| crystal | symmetry | functional | nearest neighbours (P–O) [Å] | nearest neighbours (Sn–O) [Å] | nearest neighbours (Mn–O) [Å] |
|---|---|---|---|---|---|
| MnSnO(PO$_4$) | P-1 | r2SCAN+U | 1.51 | 2.06 | 2.10 |